Simulation summary

| crystal | system | theory | remark | result |
|---|---|---|---|---|
| the reaction AlH2Cl* → AlHCl* + H* on Mo(110) | - | harmonic transition-state theory on RPBE//rev-vdW-DF2 | - | decadic logarithm of the forward rate coefficient in s⁻¹ at 200 °C 12.6; decadic logarithm of the forward rate coefficient in s⁻¹ at 300 °C 12.6; decadic logarithm of the forward rate coefficient in s⁻¹ at 400 °C 12.6; 300 °C reverse rate constant per site at unit coverages, log10(k/s⁻¹) 10.0; base-10 logarithm of the reactive sticking coefficient at 300 °C 0.0 |
| CH3NCH(a) → CH3N(a) + CH(a) on the Si-terminated (111) surface of TiSi2 with the C54 structure | - | optB88-vdW//rev-vdW-DF2 | the same calculation in rev-vdW-DF2 missed its lab check; the surface itself rearranges | reaction barrier measured from the adsorbed reactant 0.93 eV |
| the gas-phase dissociative ionization e⁻ + NiFCl → NiCl⁺ + F + 2 e⁻ | - | ωB97M-V//ωB97X-D3(BJ) | not checked against measurements | thermodynamic energy threshold E_thr at 0 K 13.83 eV |
| NH3/t-MoSi2(112) (Si-terminated) | - | RPBE//rev-vdW-DF2 | the same calculation in rev-vdW-DF2 missed its lab check | E_ads (negative if bound) -0.59 eV |
| HCl adsorbed on Si-terminated NiSi2(111) | - | r2SCAN+rVV10//rev-vdW-DF2 | the same calculation in rev-vdW-DF2 missed its lab check | E_ads (negative if bound) -0.20 eV |
| low-density a-InGaZnO4 model with ρ = 5.24 g·cm⁻³ | O atom (bonded to 1 In, 1 Ga and 1 Zn; 3.48 Å from the defect) at an O vacancy (charge 0; the missing O was bonded to 2 Ga and 2 Zn; nearest metals Ga at 1.5 Å, Ga at 1.6 Å, Zn at 2.5 Å, Zn at 3.3 Å and Zn at 3.6 Å) | r2SCAN | not checked against measurements; a learned potential made the glass; with the core hole its sign may differ | O 1s binding energy shift in the initial-state approximation, relative to the O mean in the pristine film -0.45 eV; O 1s binding energy shift in the initial-state approximation, relative to the same atom without the defect -0.11 eV |
| Si0.5Ge0.5(100)-(2×1), with one Cl on each dimer atom | etch step (*Ge)GeCl3 → *GeCl + GeCl2(g) (GeCl2 leaving; once the site has reacted with 2 Cl2), at a site where one Ge atom starts bonded to Cl at 2.17, Cl at 2.17, Cl at 2.18, Ge at 2.57 Å, 1.22 nm² cell | r2SCAN+rVV10 | this method missed its lab check on desorption; includes the strain of a crowded layer; one random arrangement of the alloy | reaction energy to the separated products 0.28 eV; product desorption energy 0.48 eV |
| the reaction CH2CHCHC* → CHCHCHC* + H* on Al-terminated Al3Ti(110) | - | rev-vdW-DF2 | - | stretched C-H bond length in the TS geometry (bond breaking) 1.81 Å; abs(ν_imag) at the TS, rigid slab 896 cm^-1; net adsorbate charge at the transition state from Bader analysis -2.96 e; zero-point energy contribution to the forward activation barrier -0.18 eV |
| Ruddlesden-Popper phase Ca2HfO4 | at zero stress | LDA | not checked against measurements | energy relative to 1 perovskite CaHfO3 + 1 rock-salt CaO 291.9 meV per formula unit |
| slab model of the tetragonal Hf0.5Zr0.5O2 (101) surface (P42/nmc, free-standing, 6 cation layers) | indexed on a 3.6 × 3.6 × 5.2 Å cell, Hf and Zr in alternate planes, bare, doped with 1 Ti for Hf per 45 Å² cell, dopants in the middle layers | r2SCAN+rVV10 | not checked against measurements | solution energy relative to rutile TiO2 and monoclinic HfO2 0.170 eV per Ti; absolute change in vacuum-level offset upon doping 0.02 eV |
| gas-phase ion-pair formation e⁻ + PCl2(OSiMe3) → PCl2⁻ + OSiMe3⁺ (rearranged) + e⁻ | - | PBE0-D3(BJ)//ωB97X-D3(BJ) | not checked against measurements | thermodynamic energy threshold E_thr at 0 K 8.80 eV |
| NiCp2 adsorbed on α-cristobalite SiO2(101) with 2.4 OSiMe3 and 2.4 OH per nm² | coverage 0.61 per nm², reacted: NiC11H13 (with CH3 from the surface, on Si), 2 Ni-C bonds opened | RPBE-D3//r2SCAN+rVV10 | not checked against measurements; one of several forms of this termination; other products may be lower | reactive adsorption energy relative to the gas-phase molecule (negative = exothermic) -0.74 eV |
| gas-phase reaction CH3CHNC(CH3)NC(CH2)CH3 → CH3C(CH2)NCCH3 + CH3CHN | - | a collision-limit estimate on ωB97M-V//PBE0-D3(BJ) with Lindemann falloff | not checked against measurements | log k upper limit (base 10, k in s⁻¹) at 300 °C and 100 Pa N2 -9.9 |
| amorphous multicomponent oxide with In, Ga and Zn cations in a mole ratio of 1:1:2 | O atom (bonded to 1 In, 1 Ga and 1 Zn; 3.08 Å from the defect) at interstitial H (charge +1; as a hydroxyl; nearest metals Zn at 2.3 Å, Zn at 2.5 Å, Ga at 2.5 Å, In at 2.9 Å and Ga at 3.0 Å) | HSE06 on r2SCAN geometries | such values missed their lab check; a learned potential made the glass | electric quadrupole coupling constant C_Q of the O-17 nucleus 6.20 MHz |
| interstitial O in a non-crystalline In-Ga-Zn mixed oxide (In:Ga:Zn = 2:1:1 by moles of metal) | at a site where it rests at charge 0 as a peroxide ion, with O bonded to Zn at 2.06 Å, In at 2.18 Å, In at 2.40 Å, and O bonded to In at 2.16 Å, In at 2.19 Å, Zn at 2.28 Å | HSE06 | a learned potential made the glass; not checked against measurements, and a related check on crystals missed; one site in one model | (0/2-) CTL above the VBM 1.32 eV |
| TiN(100) (clean surface) | reaction Hf(NMe2)4 → C8H23HfN4* + H* (by C-H scission, on the surface's metal atoms; Hf(NMe2)4 = tetrakis(dimethylamido)hafnium) at a full inhibitor layer of acetic acid (bound by AcOH → C2H3O2* + ½ H2; 5.6 per nm²), 1.78 nm² slab cell, gas phase at 10 Pa | transition-state theory on optB88-vdW//r2SCAN+rVV10 | not checked against measurements; from a constrained structure, not a true saddle; with estimated vibrations | log10 of the reactive uptake coefficient at 250 °C -33.8 |
| the Al adatom on Al-terminated D023 Al3Zr(112) | ideal cut, lowest-energy termination | PBEsol | the same calculation in r2SCAN missed its lab check on pure metals' adatoms | migration energy barrier in the [-110] direction 0.29 eV; Ea of diffusion ∥ [-110], formation energy included, stoichiometric crystal at 300 °C 0.81 eV; barrier height for diffusion in the [-110] direction (lowest metastable state on the path taken as zero) 0.29 eV; hopping barrier across [-110] 1.18 eV; sum of formation and migration energies for diffusion across [-110], stoichiometric composition at 300 °C 1.71 eV |
| a-InZnO (In:Zn = 1:3) | O atom (bonded to 1 In and 3 Zn; 3.53 Å from the defect) at interstitial H (charge +1; as a hydroxyl; nearest metals Zn at 2.1 Å, Zn at 2.4 Å, In at 2.6 Å, In at 2.7 Å and Zn at 2.7 Å) | LAK on r2SCAN geometries | such values missed their lab check; a learned potential made the glass; includes a lasting rearrangement of the glass; the sign means little, as η is near 1 | electric quadrupole coupling constant C_Q of the O-17 nucleus 1.44 MHz |
| the gas-phase dissociative electron attachment e⁻ + CF3COOH → CF2C(O)OH + F⁻ | parent molecule: trifluoroacetic acid | CCSD(T)//ωB97X-D3(BJ) | not checked against measurements | thermodynamic energy threshold E_thr at 0 K 1.76 eV |
| reaction Rh(cod)* + O* → Rh(cyclo[CH2CH2CHCHCH2CHCHCH])* + OH* on Rh(211) | cod: 1,5-cyclooctadiene | harmonic transition-state theory on RPBE//rev-vdW-DF2 | - | 200 °C forward rate constant per site at unit coverages, log10(k/s⁻¹) 1.3; 300 °C forward rate constant per site at unit coverages, log10(k/s⁻¹) 3.3; 400 °C forward rate constant per site at unit coverages, log10(k/s⁻¹) 4.7; 300 °C reverse rate constant per site at unit coverages, log10(k/s⁻¹) 2.2 |
| hcp Ru(0001) with one adsorbed Ti atom per cell | 101 Å² surface cell | r2SCAN + Boltzmann transport | this method missed its lab check | drift-momentum loss fraction 1 − p on electron scattering (specular = 0) 0.435; resistivity size-effect coefficient per surface, Δρ × t, thick-film limit 3.11 μΩ cm nm; defect cross-section for diffuse scattering 40.5 Å²; ρt (defective) − ρt (clean), scaled to an areal defect density of 1 nm⁻² 2.90 μΩ cm nm |
| aqueous cleavage of the Si-F bond of Si(OSiH3)3-F (a cluster model of fluorinated SiO2) by OH⁻ | 3 additional explicit H₂O, etchant at 1 mol L⁻¹, associative reaction path | DLPNO-CCSD(T)/CBS//B3LYP-D4 plus ωB97M-V/SMD solvation | this method missed its lab check; the change with temperature is unreliable; rough, as its top isn't a saddle | per-bond log10 TST rate (rate in s⁻¹) for 1 M etchant at T = 80 °C 3.9 |
| gas-phase reaction [Y(NEtMe)3]2 → 2 Y(NEtMe)3 | - | a collision-limit estimate on r2SCAN-D4//PBE0-D3(BJ) | not checked against measurements | upper limit of log10 k∞ (k∞ in s⁻¹) at 200 °C -5.2; upper limit of log10 k∞ (k∞ in s⁻¹) at 300 °C -0.8; upper limit of log10 k∞ (k∞ in s⁻¹) at 400 °C 2.3 |
| Si–O bond cleavage in Si(OH)2F-OH by HF with H3O⁺ in aqueous solution | 1 M pre-complexed etchant, +3 explicit H2O, associative route | r2SCAN-D4/SMD//B3LYP-D4 | this method missed its lab check | Gibbs free energy barrier at 25 °C (largest rise from the reactants or any preceding minimum) 43.7 kJ mol⁻¹; log10 of the reaction rate per bond in 1/s from the Eyring equation at 25 °C with the preassociated etchant complex at 1 M 5.1 |